First-principles data

At the r2SCAN+D3(BJ)-ATM level, Re$_{Ge}$ in pyrochlore indium germanate (on 1 of 8 sublattice sites) shows a total magnetic moment per cell of 2.999 μ_B.

According to DFT-PBEsol, CaMg$_{6}$Y [P$\bar{6}$m2, #187] has a density of states N(E) averaged over approximately E$_{F}$ ± 0.4 eV of 0.713 states/eV per atom.

According to optB86b-vdW, the (100) facet of TiWNi$_{2}$Si$_{2}$ [P2$_{1}$/m, #11] (12.1 Å thick film) (remark: doubtful: it includes the strain energy of another functional's geometry) has a γ$_{surf}$ of 2.98 J m-2.

According to hybrid DFT (HSE06), In substituting for Al in BeGaAlSe4 [I-4] (1 in 8) has a ΔE$_{sub}$ of 0.94 eV.

According to hybrid DFT (HSE06), Hg$_{S}^{×}$ (next to 3 Hg and 1 Zn) in HgZn$_{2}$SSe$_{2}$ [Pm, #6] (24-site supercell) has a calculated largest gap near E$_{F}$ of 0.478 eV.

At the DFT (r2SCAN) level, the (110) facet of BaCuAs [I4$_{1}$md, #109] (9.4 Å thick film) shows a γ$_{surf}$ of 0.60 J m-2.

At the hybrid DFT (HSE06) level, Nb$_{Si}$ in orthorhombic beryllium silicon nitride (on 1 of 8 sublattice sites) shows a ΔE$_{sub}$ of 3.46 eV.

At the DFT (r2SCAN) level, MnIr2Co [I-4m2] (remark: doubtful: it includes the strain energy of another functional's geometry) shows a ΔE$_{f}$ of -0.08 eV per atom.

At the PET-MAD-S 1.6 (machine-learned potential) level, Sb$_{6}$Te$_{3}$Se [Pm, #6] (remark: doubtful) shows a formation energy referenced to the R$\bar{3}$m phases of Sb$_{3}$Te$_{2}$ and Sb$_{3}$Se$_{2}$ of 3.946 meV/atom.

According to HISS, the (110) facet of LaCuO$_{3}$ [Pbcm, #57] (7.6 Å thick film) (remark: doubtful: it includes the strain energy of another functional's geometry) has a γ$_{surf}$ of 1.15 J m-2.

According to DFT-PBEsol, Sc$_{6}$NiGa$_{5}$ [Cmmm, #65] (remark: without LO-TO splitting) has a highest-frequency Γ mode without LO–TO splitting of 277 cm^-1.

At the DFT (r2SCAN) level, Cd$_{Ag}$ (site 2 of 2) in MgAg$_{2}$AsS$_{4}$ [I$\bar{4}$, #82] (on 1 of 8 sublattice sites) shows a density of states N(E) averaged over approximately E$_{F}$ ± 0.4 eV of 0.218 states/eV per atom.

At the r2SCAN+D3(BJ)-ATM level, the (110) facet of Zr$_{2}$TiCu [P4/mmm, #123] (8.7 Å thick film) shows a γ$_{surf}$ of 1.94 J m-2.

According to r2SCAN+rVV10, Ga$_{Se}$ in AgSe$_{2}$NbO$_{7}$ [Cmcm, #63] (on 1 of 8 sublattice sites) (remark: doubtful: it includes the strain energy of another functional's geometry) has a ΔE$_{sub}$ of -1.33 eV.

According to DFT-PBEsol, MgZnAg$_{4}$Si$_{2}$S$_{8}$ [Amm2, #38] (remark: doubtful) has a static ε$_{r}$ of 9.1.

At the WC level, Li$_{i}^{×}$ in RbGeSbBr$_{6}$ [P312, #149] (27-atom host supercell, chemical potentials taken from the elemental phases) (remark: doubtful: it includes the strain energy of another functional's geometry) shows a defect formation energy of -0.64 eV.

At the r2SCAN+rVV10 level, the (101) surface of HfAgGe2 [P4/nmm] (3.6 Å film) shows a work function Φ of 4.57 eV.

According to DFT-PBEsol, Rb$_{2}$CdF$_{2}$Cl$_{2}$ [I4/mmm, #139] (remark: without LO-TO splitting) has a highest-frequency Γ mode without LO–TO splitting of 311 cm^-1.

According to vdW-DF-C09, the (100) facet of AgMnO$_{2}$ [C2/m, #12] (10.7 Å thick film) (remark: not the ground state; doubtful: it includes the strain energy of another functional's geometry) has a γ$_{surf}$ of 0.70 J m-2.

At the DFT (r2SCAN) level, MgTi2Pd4Zn [R-3m] shows a density of states N(E) averaged over approximately E$_{F}$ ± 0.4 eV of 0.771 states/eV per atom.

At the DFT (r2SCAN) level, Si$_{C}$ (next to 3 Nb and 3 Ta) in Hf$_{2}$Ta$_{3}$Nb$_{2}$C$_{7}$ [R$\bar{3}$m, #166] (4.76% Si doping) shows a cell parameter a of 3.217 angstrom, a lattice constant c of 55.19 angstrom, an avg. dopant–NN distance (6 neighbors) of 2.440 angstrom and a change in average atomic volume of 2.357 %.

According to HSE06+D3(BJ), Hf$_{4}$TaSe$_{10}$ [P$\bar{3}$m1, #164] has a density of states N(E) averaged over approximately E$_{F}$ ± 0.4 eV of 0.152 states/eV per atom.

According to DFT (r2SCAN), the (101) surface of Zr4TiZn [P4/mmm] (12.0 Å film) has a γ$_{surf}$ of 1.90 J m-2.

According to DFT (r2SCAN), PtPdNi$_{6}$ [P4/mmm, #123] has a cell parameter a of 3.617 angstrom and a lattice constant c of 7.227 angstrom.